Computed values

ordered In0.5Al0.5Se (#160), neutral selenium-site vacancy (VSe) (site 2 of 2), 28 atoms per supercell, pure elements as reference | MACE-MPA-0 (machine-learned potential) | defect formation energy 1.62 eV
Al5 Cu1 Rh6 (#12), neutral copper antisite on the rhodium site (CuRh) (next to 6 Al and 2 Cu), 36 atoms per supercell, pure elements as reference | MACE-MPA-0 (machine-learned potential) | defect formation energy 1.33 eV
V6SiC3 (P21/m), neutral V vacancy (site 3 of 6), 40-atom cell, from the pure elements | GGA-PBEsol | defect formation energy 2.40 eV
Mn1 Ni5 P1 (#123), neutral nickel interstitial (Ni_i), 28 atoms per supercell, pure elements as reference | r2SCAN meta-GGA (remark: doubtful) | defect formation energy 1.03 eV
Ni6 S2 Si1 (#107), neutral nickel antisite on the silicon site (NiSi), 36 atoms per supercell, pure elements as reference | r2SCAN meta-GGA | defect formation energy 2.07 eV
Ag6InSn (P-6m2), neutral Sn-on-Ag antisite (site 1 of 2), 24-atom cell, from the pure elements | HSE06 hybrid DFT (remark: doubtful: it includes the strain energy of another functional's geometry) | defect formation energy 0.70 eV
Cu1 In1 Te2 (#31), neutral copper antisite on the tellurium site (CuTe) (next to 3 Cu and 1 In), 32 atoms per supercell, pure elements as reference | HSE06 hybrid DFT (remark: doubtful: it includes the strain energy of another functional's geometry) | defect formation energy 2.11 eV
Au1 Si1 Y1 (#187), neutral silicon antisite on the gold site (SiAu), 36 atoms per supercell, pure elements as reference | HSE06 hybrid DFT (remark: doubtful: it includes the strain energy of another functional's geometry) | defect formation energy 0.37 eV
Ag1 Bi3 Br2 O4 (#38), neutral oxygen-site vacancy (VO), 30 atoms per supercell, pure elements as reference | DFT-LDA | defect formation energy 3.00 eV
Ag3 Ga1 Mg1 Zn1 (#11), neutral zinc antisite on the gallium site (ZnGa), 36 atoms per supercell, pure elements as reference | MACE-MPA-0 (machine-learned potential) | defect formation energy 0.01 eV
MgPtAl (Pnma), neutral Al interstitial, 24-atom cell, from the pure elements | HSE06 hybrid DFT (remark: doubtful: it includes the strain energy of another functional's geometry) | defect formation energy 1.69 eV
Pd1 Se4 Sn1 (#12), neutral tin antisite on the selenium site (SnSe) (next to 1 Pd and 2 Sn), 36 atoms per supercell, pure elements as reference | HSE06+D3(BJ) (remark: doubtful: it includes the strain energy of another functional's geometry) | defect formation energy 0.95 eV
ordered Ta1.75Nb0.25N (#156), neutral niobium-site vacancy (VNb), 48 atoms per supercell, pure elements as reference | r2SCAN+SOC (remark: doubtful: it includes the strain energy of another functional's geometry) | defect formation energy 2.60 eV
In6As5Sb (C2), neutral As vacancy (site 3 of 5), 36-atom cell, from the pure elements | SevenNet-l3i5 (machine-learned potential) | defect formation energy 1.82 eV
InGaAsSb (P2221), neutral O interstitial, 32-atom cell, from the pure elements | vdW-DF (remark: doubtful: it includes the strain energy of another functional's geometry) | defect formation energy -0.70 eV
O4 Ta1 V1 (#13), neutral oxygen-site vacancy (v_O) (next to 1 Ta and 2 V), 24 atoms per supercell, pure elements as reference | r2SCAN meta-GGA | defect formation energy 6.38 eV
Ga2Al2AsSb3 (Cm), neutral Ga interstitial, 48-atom cell, from the pure elements | r2SCAN meta-GGA (remark: doubtful) | defect formation energy 1.93 eV
HfTa4Nb2C7 (C2/m), neutral Ta vacancy (site 2 of 2), 28-atom cell, from the pure elements | r2SCAN-L (remark: doubtful: it includes the strain energy of another functional's geometry) | defect formation energy 4.00 eV
Sc3 Se1 (#1), neutral scandium-site vacancy (VSc) (13-fold site), 32-site supercell, μ_Sc at the Sc-rich limit | r2SCAN+SOC (remark: doubtful: it includes the strain energy of another functional's geometry) | defect formation energy 1.17 eV
N4 Y3 Zr2 (#164), neutral zirconium antisite on the yttrium site (ZrY) (6-fold site), 36 atoms per supercell, pure elements as reference | PET-OMat-S (machine-learned potential) | defect formation energy 0.25 eV
Y4AsTe3 (Cmmm), neutral Te vacancy (site 2 of 2), 32-atom cell, from the pure elements | PET-OMat-S (machine-learned potential) | defect formation energy 3.38 eV
Ag1 Ba1 Ga1 Mg1 (#160), neutral magnesium antisite on the barium site (MgBa), 32 atoms per supercell, pure elements as reference | r2SCAN meta-GGA | defect formation energy 1.48 eV
Fe3 Ir1 Si4 (#146), neutral iron antisite on the iridium site (FeIr), 32 atoms per supercell, pure elements as reference | TM (remark: doubtful: it includes the strain energy of another functional's geometry) | defect formation energy 0.13 eV
B2 Ba1 La1 Pt8 (#191), neutral platinum-site vacancy (VPt) (6-fold site), 36 atoms per supercell, pure elements as reference | r2SCAN+SOC (remark: doubtful: it includes the strain energy of another functional's geometry) | defect formation energy 0.46 eV